Simulation summary

KTlBa2Br6 (potassium thallium barium bromide) (R3) by AM05 → CBM effective mass 1.24 m_e
CdHg3Mg4S2Se6 (Cm) by PBEsol+D3(BJ) → CBM effective mass 0.08 m_e
MgLa2GeO6 (R-3), -1% biaxial strain in the (0001) plane by PBEsol → CBM effective mass 1.70 m_e
PbCdS2 (lead cadmium sulfide) (P3m1), at 1 GPa by r2SCAN → CBM effective mass 0.42 m_e
In2PbF4 (indium lead fluoride) (I4/mmm) by LDA → CBM effective mass 0.26 m_e
tribarium tungstate (Ba3WO6) (Fm-3m) by r2SCAN → CBM effective mass 0.69 m_e
Cs3AuGe4 (Pmmn), -1.5% uniaxial strain along [010] by LAK → CBM effective mass 0.71 m_e
SrCu2GeTe4 (I-42m) by r2SCAN (remark: doubtful: it relaxed to a cell whose proportions differ from the given one's by over 8%) → CBM effective mass 0.37 m_e
NiN4H6O4 (C2/m), at 2 GPa by vdW-DF-cx (remark: doubtful) → CBM effective mass 1.67 m_e
Cd4S3Se (P3m1) by PBEsol → CBM effective mass 0.10 m_e
BaAl2ZrO6 (barium aluminum zirconium oxide) (R32) by LDA → CBM effective mass 1.69 m_e
InAl3P3Sb (Pmm2), +1% uniaxial strain along [001] by rev-vdW-DF2 (remark: doubtful) → CBM effective mass 0.19 m_e
NaRhS2 (sodium rhodium sulfide) (R3m) by HSE06 → CBM effective mass 0.36 m_e
CoAsO4 (C2/m) by mBEEF → CBM effective mass 1.13 m_e
C7H6N4Te (P-1) by rVV10 → CBM effective mass 3.70 m_e
LiB3S5 (P1) by BLYP+D3(BJ) → CBM effective mass 1.25 m_e
Cs2ZnSi (cesium zinc silicide) (Cmcm) by optB88-vdW (remark: doubtful) → CBM effective mass 0.44 m_e
C10H14O4Pt (P-1) by HSE06 (remark: doubtful) → CBM effective mass 2.56 m_e
Pb2Cd2SSe3 (Cm), at 3 GPa by PBEsol (remark: doubtful: the gap is so narrow that the bands may be inverted) → CBM effective mass 0.20 m_e
K2MnBr4 (I4/mmm) by LDA (remark: not the ground state) → CBM effective mass 1.17 m_e
YScGa2N4 (yttrium scandium gallium nitride) (I-4m2) by mBJ (remark: doubtful) → CBM effective mass 0.58 m_e
NaLiPb2S3 (sodium lithium lead sulfide) (Cm) by PBEsol → CBM effective mass 0.40 m_e
Mn2SnSe4 (manganese tin selenide) (I-42m) by r2SCAN → CBM effective mass 0.80 m_e
WMoO6 (tungsten molybdenum oxide), 2D sheet, -0.8% biaxial strain in its plane by GLLB-SC → CBM effective mass 0.59 m_e